Computed values

r2SCAN+rVV10 predicts that an O vacancy near the interface of an amorphous SiO<sub>2</sub> layer on a MoS<sub>2</sub> monolayer (at a depth of 4.1 Å in amorphous SiO<sub>2</sub> from interface 1, 2-fold coordinated by Si) (remark: one site in one model; shallow levels aren't counted) has an equilibrium defect charge for any Fermi-level position within the band gap of monolayer MoS<sub>2</sub> of 0.00 e.
HISS gives a near-interfacial H_i defect in the a-HfO<sub>2</sub>/single-layer MoS<sub>2</sub> heterostructure (depth 0.4 Å in 1L-MoS<sub>2</sub> (from interface 2), 1 O neighbours at q = +1, 1 S neighbours at q = -1) (remark: one site in one model; shallow levels aren't counted) an equilibrium defect charge for any Fermi-level position within the band gap of monolayer MoS<sub>2</sub> of 1 e.
HISS gives an O vacancy near the interface of an amorphous Al<sub>2</sub>O<sub>3</sub> layer on a MoS<sub>2</sub> monolayer (at a depth of 5.2 Å in amorphous Al<sub>2</sub>O<sub>3</sub> from interface 1, 3-fold coordinated by Al) (remark: one site in one model; shallow levels aren't counted; a lower structure may be missing) an equilibrium defect charge for any Fermi-level position within the band gap of monolayer MoS<sub>2</sub> of 2 e.